First-principles data

With HSE06, we obtain for W in an interstitial position in Si₂CN₄ in Aea2, #41 a distance from the W atom to its nearest neighbour, N (charge +3) of 2.01 Å, a distance from the W atom to its nearest neighbour, N (charge +2) of 1.98 Å, a distance from the W atom to its nearest neighbour, N (charge +1) of 1.99 Å, a distance from the W atom to its nearest neighbour, N (charge 0) of 2.03 Å, a distance from the W atom to its nearest neighbour, C (charge -1) of 2.08 Å and a distance from the W atom to its nearest neighbour, C (charge -3) of 2.08 Å.